DFT results

Ir (space group No. 225), interstitial I atom (I_i), most favorable position, I 6-fold coordinated by Ir
functional: r2SCAN
I vibrational energy ħω (lowest of three modes, frozen host lattice): 34 meV
second-lowest of the three local vibrational mode energies of I (host atoms fixed): 34 meV
energy of the highest of the three local vibrational modes of I in a frozen host lattice: 34 meV